{"formula": "clean surface of InGaZnO4 in the amorphous phase", "case": "surface Ga atom (bonded to 3 O, and to Cl of the adsorbate; 1.1 Å below the adsorbate-free surface's top heavy atom) beside reacted SiHCl3 (split into Cl2HSi (on O and Zn) and Cl (on Ga)), surface concentration Γ = 0.86 nm⁻²", "xc": "r2SCAN on r2SCAN+rVV10 geometries", "remark": "one small patch, and a learned potential made the glass; other products may be lower", "net Bader charge of the gallium atom in the ground state [e]": 1.83, "Ga Bader charge (core-hole state, incl. hole charge) [e]": 2.20}
{"formula": "zinc-blende gallium monoarsenide", "case": "boron–hydrogen defect pair (B_Ga–H_i), charge +1, atom: Ga with 1 H at 1.92 Å and 3 As at 2.39 to 2.40 Å, 1.9 Å from the defect", "xc": "DFT-r2SCAN", "net Bader charge on Ga in the ground state [e]": 0.65, "defect-induced change in the Bader charge on gallium [e]": -0.02}
{"formula": "hexagonal gallium mononitride", "case": "tin–vacancy defect pair (Sn_Ga–V_N), defect charge of 0", "xc": "DFT-r2SCAN", "remark": "the vacancy's electrons may be shared out unevenly", "Bader charge of one Ga atom 3.9 Å from the defect center [e]": 1.61, "Bader charge of one N atom 3.9 Å from the defect center [e]": -1.61, "Bader charge of one Ga atom 4.1 Å from the defect center [e]": 1.61, "Bader charge of one Ga atom 5.5 Å from the defect center [e]": 1.62}
{"formula": "clean Cu(111)", "case": "Ga atom (bonded to Cl, and to 3 Cu of the surface) of intact adsorbed GaCl, surface concentration Γ = 1.14 nm⁻²", "xc": "r2SCAN on r2SCAN+rVV10 geometries", "net Bader charge of the gallium atom in the ground state [e]": 0.71, "Ga Bader charge (core-hole state, incl. hole charge) [e]": 0.58, "gain in QTAIM electron population of the adsorbate due to the core hole (exaggerates the charge transfer)": 1.09}